Computed values

At the r2SCAN level, Ba2Pd2Zn3 [C2/m] shows an elastic constant C44 of 40.3 GPa, an elastic constant C55 of 22.3 GPa, an elastic constant C66 of 19.2 GPa, an elastic constant C15 of -7.5 GPa, an elastic constant C25 of 4.4 GPa and an elastic constant C35 of 9.7 GPa.
At the r2SCAN level, CaNi5Ge3 [P4/mbm] shows an average QTAIM charge of Ca of 1.41 e, an average QTAIM charge of Ni of -0.15 e and an average QTAIM charge of Ge of -0.21 e.
At the r2SCAN level, tetragonal Ir4MgCa2P3 [P-4m2, #115] shows a DOS at EF with SOC of 0.34 per eV per atom and a SOC-corrected cohesive energy of 4.99 eV per atom.
At the r2SCAN shifted to the HSE06 gap level, trigonal Zn2SrF6 [P-31m, #162] shows a refractive index perpendicular to the c axis at 589 nm of 1.46 and a nc(589 nm) of 1.45.